First-principles data

| Formula | Symmetry | Theory | Remark | Result |
|---|---|---|---|---|
| barium zincate | P3₁21, #152 | DFT (r2SCAN) | - | highest phonon frequency 633 cm-1; highest longitudinal phonon frequency at gamma 629 cm-1; mean phonon frequency 245 cm-1; Debye temperature of the mean phonon frequency 470 K; widest phonon gap 124 cm-1; zero point energy 45.6 meV/atom |
| Cu2CoSiS4 | I-42m | DFT (r2SCAN) | - | highest phonon frequency 504 cm-1; highest longitudinal phonon frequency at gamma 504 cm-1; mean phonon frequency 243 cm-1; Debye temperature of the mean phonon frequency 466 K; widest phonon gap 97 cm-1; zero point energy 45.2 meV/atom |
| MgAuF5 | P-1 | DFT (r2SCAN) | - | highest phonon frequency 673 cm-1; highest longitudinal phonon frequency at gamma 673 cm-1; mean phonon frequency 294 cm-1; Debye temperature of the mean phonon frequency 565 K; widest phonon gap 21 cm-1; zero point energy 54.7 meV/atom |
| HfGeTe | P4/nmm, #129 | r2SCAN+rVV10 | may be too low, without LO-TO splitting | highest phonon frequency 219 cm-1 |